{"formula": "gas-phase reaction SiH3(NSi2H6) + H2O → SiH2(NSi2H6)(OH) + H2", "case": "NSi2H6: disilylamido", "xc": "CCSD(T)//PBE0-D3(BJ)", "remark": "not checked against measurements; the barrier from the reactants' complex may be much higher", "single-step enthalpy barrier at 298 K from separated reactants [kJ mol⁻¹]": 138.1}
{"formula": "reaction TiF4* + SiI3* → TiF3* + SiFI3* on Si-terminated C49-TiSi2(021) (axes a < c < b)", "xc": "harmonic transition-state theory on RPBE//rev-vdW-DF2", "remark": "the surface itself rearranges; further bonds break past the saddle", "log10 of the reverse rate coefficient in s⁻¹ per surface site at 300 °C, for unit coverages of the reacting species": 12.0}
{"formula": "Si₄O₅N₂ layer on the (001) surface of silicon", "case": "O atom (bonded to 2 Si at 1.62 to 1.68 Å with an angle of 124°; 0.2 Å into the Si from the interface) in a stack", "xc": "PBEsol ΔSCF on HSE06 geometries", "remark": "atoms' shifts narrowly missed their lab check; one small model of the interface; includes this model's interface dipole", "O 1s binding energy shift relative to the average inside the amorphous Si₄O₅N₂ [eV]": -1.06, "initial-state contribution to the O 1s core-level shift relative to the mean line inside the amorphous Si₄O₅N₂ [eV]": -0.17, "total minus initial-state O 1s core-level shift (both relative to the mean line inside the amorphous Si₄O₅N₂) [eV]": -0.89}
{"formula": "O₂* dissociation to 2 O* on CO/Rh(111) at a coverage of 6.0 CO/nm²", "case": "slab cell with a surface area of 1.01 nm²", "xc": "harmonic transition-state theory on r2SCAN+rVV10//rev-vdW-DF2", "remark": "the same calculation in rev-vdW-DF2 missed its lab check on clean surfaces' barriers; any barrier to entering the layer is left out; the slab's lower magnetic state isn't used", "decadic logarithm of the reactive sticking coefficient at 300 °C in the absence of blocking by the layer": 0.0}
{"formula": "Cu substituting for Si at the Σ19 (331)[1-10] symmetric tilt grain boundary in diamond-cubic Si", "case": "substituting for Si 1.2 Å from the boundary plane, charge 0, one solute atom per 0.97 nm²", "xc": "r2SCAN", "remark": "not checked against measurements", "segregation energy relative to a substitutional site in bulk Si (negative = favorable segregation) [eV]": -0.24}
{"formula": "clean (111) facet of Cu", "case": "reaction [C4H9S]* + HfI4 → I* + [C4H9S]HfI3 at a full inhibitor layer of butanethiol (bound by BuSH → C4H9S* + ½ H2; 6.1 per nm²), less one molecule per cell,, in-plane cell area 1.48 nm²", "xc": "r2SCAN+rVV10", "remark": "not checked against measurements; from a constrained structure, not a true saddle", "apparent activation energy relative to the separated reactants [eV]": 0.70, "reaction barrier from the adsorbed state [eV]": 1.36}
{"formula": "clean (0001) facet of Ru", "case": "reaction HfCp(NMe2)3 → Hf(C5H5)(NMe2)2* + NMe2* (HfCp(NMe2)3 = (cyclopentadienyl)tris(dimethylamido)hafnium) at a full inhibitor layer of butanal (bound by butanal → C4H7O* + ½ H2; 3.8 per nm²), 1.57 nm² surface unit cell, gas-phase pressure of 10 Pa", "xc": "transition-state theory on rev-vdW-DF2//r2SCAN+rVV10", "remark": "not checked against measurements; an unconfirmed saddle; with estimated vibrations", "decadic logarithm of the rate coefficient in s⁻¹ for reaction out of the adsorbed state at 250 °C": -13.5}
{"formula": "one Cs atom on suspended single-layer 1H-WSe₂ with two vertically aligned Se vacancies, one per face", "xc": "HSE06+rVV10 on r2SCAN+rVV10 geometries", "remark": "the same calculation in r2SCAN+rVV10 missed its lab check", "maximum binding energy over all sites, relative to the free atom (positive = bound) [eV]": 2.71, "transition-state energy relative to the isolated atom, for passage through the sheet [eV]": 2.69, "most favourable site energy, adatom on the perfect sheet taken as zero [eV]": -1.29, "relative energy of the pass-through transition state (zero: adatom on pristine sheet) [eV]": 4.10}
{"formula": "beta-silicon nitride", "case": "La on the Si site (La_{Si}), -1 charge state, La relaxes to an interstitial-like position next to the vacated site", "xc": "HSE06", "remark": "its small supercell probably lowers the symmetry", "La self-force constant along the softest principal axis [eV/Å²]": 9.4, "La self-force constant in the principal direction of intermediate stiffness [eV/Å²]": 14.9, "maximum principal value of the onsite force-constant tensor Φii of the lanthanum atom [eV/Å²]": 28.0}
{"formula": "decomposition of surface-bound H₂O to surface-bound OH and H on Mo(110) with 15.2 coadsorbed O atoms per nm²", "case": "slab cell with a surface area of 1.12 nm²", "xc": "RPBE//rev-vdW-DF2", "remark": "not checked against measurements; the surface itself rearranges", "ΔrE for separately adsorbed species [eV]": 0.99}
{"formula": "O-bound Ru(CO)₃(TMM·H) complex from the reaction of Ru(TMM)(CO)₃ (TMM = trimethylenemethane) with surface O-H on amorphous Ta₂O₅ having 4.7 OH per nm²", "case": "reaction Ru(CO)3(tmm·H)* + H2 → Ru(CO)2(tmm·H)(H2)* + CO, 1.27 nm² surface unit cell, gas-phase pressure of 10 Pa", "xc": "transition-state theory on ωB97M-V//r2SCAN+rVV10", "remark": "not checked against measurements; a lower path may exist; one patch of a glass that a learned potential made; the slab has a lower form; with estimated vibrations", "log10 of the net turnover frequency in s⁻¹ at 150 °C, neglecting competing reactions": -9.0, "log10 of the net turnover frequency in s⁻¹ at 250 °C, neglecting competing reactions": -6.6, "log10 of the net turnover frequency in s⁻¹ at 350 °C, neglecting competing reactions": -4.9, "log10 of the net turnover frequency in s⁻¹ at 450 °C, neglecting competing reactions": -3.7}
{"formula": "amorphous In-Ga-Zn oxide (In:Ga:Zn = 1:3:6)", "case": "O atom (neighbours Ga at 1.88 Å (which has 3 O), Zn at 2.04 Å (4 O), Zn at 2.10 Å (4 O), Zn at 2.16 Å (5 O); 3.1 Å from the defect) at an O vacancy (charge +1; the missing O was bonded to 1 Ga and 2 Zn; nearest metals Zn at 1.7 Å, Ga at 1.7 Å, Zn at 2.3 Å, Zn at 2.6 Å and Ga at 3.3 Å)", "xc": "HSE06 on r2SCAN geometries", "remark": "not checked against measurements; a learned potential made the glass; this form is never the stable one in HSE06", "one-third of the trace of the ¹⁷O hyperfine tensor [MHz]": -30.9, "¹⁷O hyperfine tensor eigenvalue closest to zero [MHz]": -17.7, "oxygen-17 principal hyperfine parameter A of intermediate magnitude [MHz]": -18.1, "principal ¹⁷O hyperfine coupling constant of largest magnitude [MHz]": -56.8}
{"formula": "reactant complex of the gas-phase abstraction Ru(CH2CHCHCH2)(PhEt) + H → Ru(cyclo[C(CHCH3)CHCHCHCHCH])(CH2CHCHCH2) + H2", "case": "doublet; PhEt: ethylbenzene", "xc": "r2SCAN-D4//ωB97X-D3(BJ)", "remark": "not checked against measurements", "ΔH(298 K) relative to separated reactants [kJ mol⁻¹]": -95.0}
{"formula": "pristine anatase TiO₂(101)", "case": "ordered monolayer of the alcohol C4H10O (R-OH → RO* + H*, R = butyl, H* on a surface anion), surface density 2.58 molecules per nm², 1 in each cell", "xc": "rev-vdW-DF2", "remark": "not checked against measurements; protons moved, so the layer isn't quite the equation's product", "grafting energy per molecule from the vapour onto the ungrafted surface (favourable when negative) [eV]": -1.23, "SAM formation energy per area vs the unfunctionalized surface and gas-phase precursor (favorable when negative) [eV/nm²]": -3.2}
{"formula": "amorphous ternary oxide containing gallium and zinc in a mole ratio of 1 to 2", "case": "O atom (bonded to 2 Ga and 1 Zn; 3.14 Å from the defect) at interstitial H (charge -1; as a hydroxyl; nearest metals Ga at 2.4 Å, Zn at 2.5 Å, Zn at 2.5 Å, Zn at 2.6 Å and Zn at 3.0 Å)", "xc": "HSE06 on r2SCAN geometries", "remark": "such values missed their lab check; a learned potential made the glass; it may ionize in a larger cell; metals trap two of the electrons, and in HSE06 such forms are almost never as stable as charge +1", "C_Q (e²qQ/h) of ¹⁷O [MHz]": 5.58}
{"formula": "the aqueous cleavage of the Si-O bond of SiF3-OAs(OH)2 (a cluster model of arsenic-doped oxide) by HF2⁻", "case": "3 further explicit waters, etchant at 1 mol/L, associative path", "xc": "ωB97M-V/SMD//B3LYP-D4", "remark": "this method missed its lab check", "ΔG‡ at 25 °C (maximum rise in G from the reactants or any prior minimum) [kJ mol⁻¹]": 29.9, "decadic logarithm of the Eyring–Polanyi rate per bond in s⁻¹ at 25 °C with etchant at 1 mol dm⁻³": 7.6, "Eyring log(k2/M⁻¹ s⁻¹) per bond at 25 °C and infinite dilution": 7.6}